First-principles data

crystal	space group	system	functional	remark	result
gaseous Rh(hfac)(cod)⁺	-	doublet, cation of: (1,5-cyclooctadiene)(hexafluoroacetylacetonato)rhodium	ωB97X-D3(BJ)	-	zero-point energy 6.931 eV
gaseous AlC9H14NO, the monomer of Al2(C7H8NO)2(Me)4 (C7H8NO has SMILES CC([O-])c1ccccn1)	-	from the crystal with space group P2/c, 2 formula units per primitive cell, hypothetical packing copied from the Ga analogue	rev-vdW-DF2	-	dipole moment 6.49 D
bare α-Al₂O₃(0001) slab	-	ordered monolayer of the thiol C11H24S (R-SH → RS* + H*, R = undecyl, H* on a surface anion)	BEEF-vdW on rev-vdW-DF2 geometries	not checked against measurements; a small difference, which magnifies errors	reaction energy per added molecule (on going from 2.56 to 3.41 per nm², negative if favourable) -2.3 eV; reaction energy per added molecule (on going from 3.41 to 5.11 per nm², negative if favourable) -1.7 eV
m-Hf₀.₅Zr₀.₅O₂ (001) slab in vacuum (P21/c, 6 cation layers)	-	Hf and Zr in alternate planes, with 1 × (O replaced by 2 Cl) on each face per 27 Å² cell	one-shot HSE06 on r²SCAN+rVV10 orbitals and geometries	this method missed its lab check; the k-mesh can miss a band edge	ionisation energy (from the bulk band edge, face with the higher vacuum level) 9.33 eV; ionisation energy (from the bulk band edge, face with the lower vacuum level) 8.92 eV
layered-hexagonal GaN with zero layer buckling imposed	-	clamped to the wurtzite phase's (0001) plane at -3% biaxial strain	r²SCAN+rVV10	not checked against measurements	energy relative to the wurtzite film 720.8 meV per formula unit
free-standing (101) slab of nonpolar orthorhombic (Pbcn) ZrO₂ with 3 cation layers	-	indexed on a 5.0 × 5.6 × 5.2 Å cell, bare	PBEsol on r²SCAN+rVV10 geometries	not checked against measurements; the Pbcn crystal isn't quite a minimum; the film left that phase as it relaxed, and what it became depends on the search	excess energy per surface area (mean of both faces, relative to the crystal) 1.140 J/m²; energy relative to the bulk monoclinic (P21/c) phase 1121.1 meV per cation; magnitude of the difference between its faces' vacuum levels 0.03 eV
the reaction cyclo[CCHCH(O)CHCH]* → CHCH(O)CHCHC* on W(110)	-	-	harmonic transition-state theory on r²SCAN+rVV10//rev-vdW-DF2	the same calculation in rev-vdW-DF2 missed its lab check on barriers	log10 of the forward rate constant in s⁻¹ (200 °C) 8.7; log10 of the forward rate constant in s⁻¹ (300 °C) 9.5; log10 of the forward rate constant in s⁻¹ (400 °C) 10.0; log10 of the backward rate constant in s⁻¹ (300 °C) 2.6
low-density non-crystalline InGaZnO₄ (mass density 5.24 g/cm³)	-	In atom (bonded to 5 O; 3.32 Å from the defect) at an O vacancy (charge 0; the missing O was bonded to 2 Ga and 1 Zn; nearest metals Ga at 1.4 Å, Ga at 1.6 Å, Zn at 2.2 Å, Ga at 3.3 Å and In at 3.3 Å)	HSE06 on r²SCAN geometries	such values missed their lab check, which had only other elements; a learned potential made the glass	quadrupole coupling C_Q of ¹¹⁵In 269 MHz
gas-phase DEA pathway from Mo(OH)₃ to the fragment anion OH⁻ and its neutral counterpart Mo(OH)₂	-	-	r²SCAN-D4//ωB97X-D3(BJ)	not checked against measurements	thermochemical threshold energy at 0 K 2.79 eV
alpha-quartz SiO2	P3221	Sn on Si's site next to a vacancy of O, net spin 0 μB at charge 0 and 1 μB at charge -1	HSE	such barriers missed their lab check, and real ones can be far lower	classical capture barrier from the configuration-coordinate curves (electron capture at charge 0) 0.02 eV; Marcus capture barrier (electron capture at charge 0) 0.01 eV
Al on Ga's site near the interface of amorphous Al2O3 on amorphous InGa3Zn2O8	-	0.3 Å into the amorphous InGa3Zn2O8 from interface 1, at a site bonded to 4 O, Fermi level at the VBM of amorphous InGa3Zn2O8, against fcc Al and α-Ga	HSE	one site in one model; a hybrid's energy for a metal is a doubtful reference; not checked against measurements	formation energy (charge 0) -2.69 eV
2D NbOCl₂ (monolayer, NbOI₂ prototype)	-	at -2% strain along the halogen-bridged axis with the other axis held, relaxed from a polar start	r²SCAN+rVV10	not checked against measurements	valence band maximum relative to the vacuum above (at S) -6.261 eV; conduction band minimum relative to the vacuum above (at Y) -5.181 eV
reaction of Si(OH)₃-NH₂ (SiN cluster model) with liquid water to break the Si-N bond	-	2 further explicit waters, in pure water, associative path	PBE0-D3(BJ)/SMD//B3LYP-D4	this method missed its lab check; the change with temperature is unreliable; ωB97M-V's Si-N barriers are far below those from measured etch rates	log10 of the Eyring rate per bond in s⁻¹ (80 °C, in pure water) 4.0; log10 of the Eyring rate per bond in s⁻¹ (160 °C, in pure water) 3.9
orthorhombic silicon carbodiimide nitride	Aea2	As at the Si position	HSE	this charge state isn't settled	distance from the As atom to its nearest neighbour, N (charge +1) 1.74 Å; displacement of the As atom from the lattice site (charge +1) 0.04 Å; distance from the As atom to its nearest neighbour, N (charge -1) 1.91 Å; displacement of the As atom from the lattice site (charge -1) 0.40 Å; distance from the As atom to its nearest neighbour, N (charge -3) 1.91 Å; displacement of the As atom from the lattice site (charge -3) 1.08 Å
tetragonal (P42/nmc) HfO2 with Al on 6.25% of the cation sites and Ta on 6.25% of the cation sites	-	stress-free, one quasi-random Hf28Al2Ta2O64 cell	r²SCAN+rVV10	the tetragonal cell is distorted, and is tetragonal only on average	effective coordination number of O 3.0; mean bond length of O 2.085 Å
Ge-doped rutile TiO₂ (1 Ge replacing Ti in 8 formula units)	-	(110) film at +2% biaxial strain, space group C2/m, the ideal rutile cell's axes a ≤ b	PBEsol on r²SCAN+rVV10 geometries	not checked against measurements; for one orientation of the dopants	mean Born effective charge of Ti along a 5.87 e; mean Born effective charge of Ti along b 5.87 e; mean Born effective charge of Ti along c 7.22 e; mean Born effective charge of Ge along a 4.87 e; mean Born effective charge of Ge along b 4.87 e; mean Born effective charge of Ge along c 5.31 e
clean ruthenium (0001) surface	-	reaction SiMe3(OMe) → C4H11OSi* + H* (by C-H scission; SiMe3(OMe) = methoxytrimethylsilane), 1.01 nm² cell, gas at 10 Pa	transition-state theory on rev-vdW-DF2//r²SCAN+rVV10	this method missed its lab check on sticking probabilities; assumes that the H is carried off	log10 of the net rate per site in s⁻¹, ignoring competing reactions (150 °C) 3.6; log10 of the net rate per site in s⁻¹, ignoring competing reactions (250 °C) 2.7; log10 of the net rate per site in s⁻¹, ignoring competing reactions (350 °C) 2.1; log10 of the net rate per site in s⁻¹, ignoring competing reactions (450 °C) 1.7
interstitial O solute at an asymmetric Σ23 40.5° grain boundary in bcc Mo with (5 -14 3)/(-5 -13 6) boundary planes	-	site ranked 82 of 86 from the most stable by a learned potential, 0.66 solute atoms per nm²	r²SCAN + Landauer transport	this method missed its lab check on pure metals' clean boundaries	specific resistance added to the clean boundary's 0.082 fΩ m²; specific resistance 1.01 fΩ m²; mean electron reflection probability (incident from the (5 -14 3) grain) 55.5 %; mean electron reflection probability (incident from the (-5 -13 6) grain) 54.8 %; Landauer conductance per area 0.5461 ×10¹⁵ S/m²
m-HfO₂ (011) slab in vacuum (P21/c, 8 cation layers)	-	with 3 H2O taken up on each face per 37 Å² cell	one-shot HSE06 on r²SCAN+rVV10 orbitals and geometries	this method missed its lab check; sensitive to the arrangement of H; the k-mesh can miss a band edge	ionisation energy (from the bulk band edge, mean of both faces) 6.63 eV
V_O in a-Ga-Zn-O (Ga:Zn = 5:1)	-	Fermi level at the conduction band minimum, against ½O2	DD-PBE0	a learned potential made the glass; not checked against measurements	standard deviation over sites of the formation energy (charge +2) 0.54 eV; standard deviation over sites of the formation energy (charge 0) 0.38 eV
3C-silicon carbide	F-43m	F at the C position, in its lowest form at each charge	DD-r²SCAN	not checked against measurements	lowest principal value of the elastic dipole (positive if it expands the crystal) (charge +1, Fermi level at the valence band top) -4.9 eV; middle principal value of the elastic dipole (positive if it expands the crystal) (charge +1, Fermi level at the valence band top) 6.3 eV; highest principal value of the elastic dipole (positive if it expands the crystal) (charge +1, Fermi level at the valence band top) 17.5 eV
LiNbO3	R3c	LiNbO3-type structure, in tension along [10-11], other stresses relaxed	HSE06 on r²SCAN geometries	the structure may change to another form before the highest stress; past the first instability in r2SCAN; on a coarse k-mesh that may miss the band edges	band gap (at r2SCAN's highest stress) 5.16 eV
OSG network (SiCOH) of composition Si₃₀C₁₀O₅₅H₃₀ with a third as many CH3 groups as silicon atoms	-	reaction Si-O + H2 → Si-H + H-O of one molecule with one Si-O bond, at one 1.61 Å bond picked as typical, with the attacked Si bonded to 4 O, and the leaving O to 2 Si at an angle of 142° to the bond	r²SCAN+rVV10	not checked against measurements; the glass is a bond-switching model	energy of the molecule beside the bond before it reacts (relative to the free gas and the empty glass) -0.10 eV
wurtzite aluminum nitride	-	O–vacancy complex (O_N–V_N), charge -1, spin 1/2, about Cs symmetry, nucleus: Al with 4 N at 1.88 to 1.91 Å, 3.44 Å from the atom with the most spin, mean of 2 alike	DD-PBE0 on HSE06 geometries	the sign means little, as η is near 1	quadrupole coupling eQVzz/h of ²⁷Al -2.81 MHz